Calculated properties

| Formula | Space group | System | Theory | Remark | Result |
|---|---|---|---|---|---|
| TaMnCo₂(110) surface | Fm-3m | 6.2 Å slab | vdW-DF-C09 | - | mean density of states in a window of roughly ±0.2 eV centred on EF 0.789 states/eV per atom; spin polarisation in the vicinity of the Fermi level -7.20 %; maximum site-projected spin moment 3.594 μB |
| LaSc2Ni | P4/mmm | (110) surface, 6.9 Å film | hybrid DFT (HSE06) | - | mean density of states in a window of roughly ±0.2 eV centred on EF 1.220 states/eV per atom |
| Ba₂SnBi₂(100) surface | P4/mbm | 12.6 Å slab | MGGAC | doubtful | mean density of states in a window of roughly ±0.2 eV centred on EF 0.292 states/eV per atom |
| YAuIn | P-62m | - | DFT (r2SCAN) | doubtful | mean density of states in a window of roughly ±0.2 eV centred on EF 0.333 states/eV per atom |
| TaWC₂ | - | slab cut parallel to the (11-20) plane, film thickness ~7 Å | HISS | - | mean density of states in a window of roughly ±0.2 eV centred on EF 0.359 states/eV per atom |
| YNi₂CuGa₄(11-20) surface | R-3m | 10.1 Å slab | DFT (PBEsol) | - | mean density of states in a window of roughly ±0.2 eV centred on EF 0.457 states/eV per atom |
| SrMg₂Au(110) surface | Cmcm | 16.4 Å slab | r2SCAN+SOC | doubtful | mean density of states in a window of roughly ±0.2 eV centred on EF 0.613 states/eV per atom |
| NbMoS3Se | Pm | sheet, 1 layer | TM | - | mean density of states in a window of roughly ±0.2 eV centred on EF 0.566 states/eV per atom |
| Mn₂Pd₆Ag | C2/m | - | r2SCAN+rVV10 | not the ground state | mean density of states in a window of roughly ±0.2 eV centred on EF 0.464 states/eV per atom; spin polarisation in the vicinity of the Fermi level -20.59 %; maximum site-projected spin moment 4.326 μB |
| Pd₅Au(010) surface | C2/m | 8.3 Å slab | hybrid DFT (HSE06) | doubtful | mean density of states in a window of roughly ±0.2 eV centred on EF 1.068 states/eV per atom |
| YAgCu(110) surface | I4mm | 7.5 Å slab | OFR2 | - | mean density of states in a window of roughly ±0.2 eV centred on EF 0.712 states/eV per atom |
| Co₂PdAl₃(110) surface | P4/mmm | 5.9 Å slab | DFT (r2SCAN) | - | mean density of states in a window of roughly ±0.2 eV centred on EF 0.431 states/eV per atom; spin polarisation in the vicinity of the Fermi level 5.28 %; maximum site-projected spin moment 1.157 μB |
| CaLa₂Pd(001) surface | Pnma | 9.6 Å slab | DFT (r2SCAN) | - | mean density of states in a window of roughly ±0.2 eV centred on EF 1.274 states/eV per atom |
| In₆Sn(10-10) surface | R-3 | 8.1 Å slab | hybrid DFT (HSE06) | doubtful | mean density of states in a window of roughly ±0.2 eV centred on EF 0.320 states/eV per atom |
| SrZn₂ | P6/mmm | - | r2SCAN+SOC | - | mean density of states in a window of roughly ±0.2 eV centred on EF 0.683 states/eV per atom; mean Fermi velocity ⟨vF⟩ 6.234 10⁵ m/s |
| ZrTiCoPd(110) surface | P4mm | 8.3 Å slab | DFT (PBEsol) | - | mean density of states in a window of roughly ±0.2 eV centred on EF 0.893 states/eV per atom |